First-principles data

| crystal | symmetry | method | remark | energy of mixing from La5P4Sb and La5As4Sb in the C2/m structure [meV/atom] |
|---|---|---|---|---|
| La5As2P2Sb | C2/m | r2SCAN | doubtful: it includes the strain energy of another functional's geometry | 2.726 |